Simulation summary

| Crystal | Space group | Case | Theory | Remark | Result |
|---|---|---|---|---|---|
| rhombohedral Zr3Mo2 | R-3m | same cell size and shape as Ti3Mo2 | r²SCAN | doubtful | ħω_p,ab 5.078 eV |
| hexagonal BaPd2Al3 | P6/mmm | - | r²SCAN | doubtful | ħω_p,ab 5.062 eV |
| CaCu5-type SrPt5 | - | - | GGA-PBEsol | doubtful | ħω_p,ab 4.426 eV |
| tetragonal Mg2AuAg | P4/mmm | - | GGA-PBEsol | doubtful | ħω_p,ab 8.226 eV |
| rhombohedral LaScSe2 | R3m | same cell size and shape as YScSe2 | r²SCAN | doubtful | ħω_p,ab 2.622 eV; Drude plasma frequency for light polarized along c 1.903 eV |
| tetragonal MoNi4 | I4/m | - | r2SCAN+rVV10 | doubtful | ħω_p,ab 2.948 eV |
| trigonal LaInAlGe2 | P3m1 | same cell size and shape as SrInAlGe2 | GGA-PBEsol | doubtful | ħω_p,ab 4.489 eV |
| rhombohedral Hf2N | R-3m | - | r²SCAN | doubtful | ħω_p,ab 4.564 eV |
| trigonal TiNbP2 | P-3m1 | - | r²SCAN | doubtful | ħω_p,ab 3.865 eV |
| hexagonal YAlGe | P-6m2 | - | GGA-PBEsol | doubtful | ħω_p,ab 2.389 eV; c-axis resistivity scaling figure of merit (ρ0λ) 49.76 10⁻¹⁶ Ω m² |
| Nb2Zn | I4/mmm | - | GGA-PBEsol | doubtful | ħω_p,ab 3.518 eV |
| tetragonal Zr4Cd | I4/mmm | - | r²SCAN | doubtful | ħω_p,ab 4.048 eV |
| Ba2AuCu2 | R-3m | - | GGA-PBEsol | - | ħω_p,ab 3.346 eV; Drude plasma frequency for light polarized along c 2.134 eV; directionally averaged resistivity–mean free path product 23.41 10⁻¹⁶ Ω m²; resistivity–mean free path product in the basal plane 20.16 10⁻¹⁶ Ω m²; c-axis resistivity scaling figure of merit (ρ0λ) 34.49 10⁻¹⁶ Ω m² |
| rhombohedral In3Te | R-3m | - | r²SCAN | doubtful | ħω_p,ab 5.845 eV |
| trigonal ScLaAl2Si2 | P-3m1 | - | GGA-PBEsol | doubtful | ħω_p,ab 2.995 eV |
| tetragonal Zr4RhGe | I422 | - | GGA-PBEsol | doubtful | ħω_p,ab 1.772 eV |
| tetragonal VAu3 | I4/mmm | - | GGA-PBEsol | not the ground state | ħω_p,ab 3.961 eV; Drude plasma frequency for light polarized along c 3.241 eV; directionally averaged resistivity–mean free path product 12.47 10⁻¹⁶ Ω m²; resistivity–mean free path product in the basal plane 11.71 10⁻¹⁶ Ω m²; c-axis resistivity scaling figure of merit (ρ0λ) 14.36 10⁻¹⁶ Ω m²; ν_VRH 0.374 |
| tetragonal ZrTaSi | P4/nmm | - | GGA-PBEsol | - | ħω_p,ab 4.740 eV; Drude plasma frequency for light polarized along c 2.815 eV; directionally averaged resistivity–mean free path product 15.98 10⁻¹⁶ Ω m²; resistivity–mean free path product in the basal plane 13.19 10⁻¹⁶ Ω m²; c-axis resistivity scaling figure of merit (ρ0λ) 27.64 10⁻¹⁶ Ω m² |
| Y2PdRh | P4/mmm | - | GGA-PBEsol | doubtful | ħω_p,ab 5.337 eV |
| trigonal BaInAlGe2 | P3m1 | - | GGA-PBEsol | doubtful | ħω_p,ab 1.970 eV |
| tetragonal Hf2TiSb | P4/mmm | - | GGA-PBEsol | - | ħω_p,ab 3.070 eV; Drude plasma frequency for light polarized along c 4.126 eV; directionally averaged resistivity–mean free path product 12.11 10⁻¹⁶ Ω m²; resistivity–mean free path product in the basal plane 13.51 10⁻¹⁶ Ω m²; c-axis resistivity scaling figure of merit (ρ0λ) 10.04 10⁻¹⁶ Ω m²; ν_VRH 0.298 |
| tetragonal RhAg2 | I4/mmm | - | GGA-PBEsol | - | ħω_p,ab 6.458 eV; Drude plasma frequency for light polarized along c 4.341 eV; directionally averaged resistivity–mean free path product 8.265 10⁻¹⁶ Ω m²; resistivity–mean free path product in the basal plane 6.736 10⁻¹⁶ Ω m²; c-axis resistivity scaling figure of merit (ρ0λ) 15.13 10⁻¹⁶ Ω m²; ν_VRH 0.354 |
| tetragonal Ta3In | P4/mmm | - | GGA-PBEsol | doubtful | ħω_p,ab 4.088 eV |
| tetragonal TiGaAl | P4/nmm | same cell size and shape as HfGaAl | r²SCAN | doubtful | ħω_p,ab 2.992 eV |
| tetragonal MgLa4Al | P4/mmm | - | GGA-PBEsol | - | ħω_p,ab 4.179 eV; Drude plasma frequency for light polarized along c 2.405 eV; directionally averaged resistivity–mean free path product 13.20 10⁻¹⁶ Ω m²; resistivity–mean free path product in the basal plane 10.54 10⁻¹⁶ Ω m²; c-axis resistivity scaling figure of merit (ρ0λ) 26.64 10⁻¹⁶ Ω m² |
| hexagonal Pt5Au | P-62m | same cell size and shape as Pt5Cu | r²SCAN | doubtful | ħω_p,ab 6.318 eV |
| rhombohedral HfNiSi4 | R-3m | - | r²SCAN | doubtful | ħω_p,ab 3.123 eV; resistivity–mean free path product in the basal plane 25.54 10⁻¹⁶ Ω m²; c-axis resistivity scaling figure of merit (ρ0λ) 16.15 10⁻¹⁶ Ω m² |
| YAlSi | P-6m2 | - | r²SCAN | doubtful | ħω_p,ab 2.106 eV; Drude plasma frequency for light polarized along c 1.933 eV; c-axis resistivity scaling figure of merit (ρ0λ) 71.05 10⁻¹⁶ Ω m² |
| MgTi2C | R-3m | - | r²SCAN | doubtful | ħω_p,ab 3.264 eV |